DFT results

When Ni2Cu3 (C2/m) (-2% biaxial strain in the (001) plane) is calculated with revPBE (remark: doubtful), the density of states within about 0.2 eV of the Fermi energy is 0.748 states/eV per atom.

We ran DFT (r2SCAN) on Ir3ZrB2 (P6/mmm) and found that its density of states within about 0.2 eV of the Fermi energy is 0.358 states/eV per atom.

We ran WC on PtNi3Si4 (Pm) and found that its density of states within about 0.2 eV of the Fermi energy is 0.302 states/eV per atom.

When L10 AuCu (P4/mmm) (+2% biaxial strain in the (001) plane, other dimensions held) is calculated with revPBE+D3(BJ), the density of states within about 0.2 eV of the Fermi energy is 0.317 states/eV per atom and the average band velocity magnitude at EF is 11.36 10⁵ m/s.

When B20 nickel monosilicide (P2_13) is calculated with DFT (LDA), the density of states within about 0.2 eV of the Fermi energy is 0.333 states/eV per atom.

We ran DFT (PBEsol) on η2-CuAl and found that its density of states within about 0.2 eV of the Fermi energy is 0.215 states/eV per atom.

When Ru3NbZr2Si3 (Amm2) is calculated with DFT (PBEsol), the density of states within about 0.2 eV of the Fermi energy is 0.602 states/eV per atom.

We ran PW91 on PdNiGe (P4/nmm) (+1.5% biaxial strain in the (001) plane) and found that its density of states within about 0.2 eV of the Fermi energy is 0.175 states/eV per atom.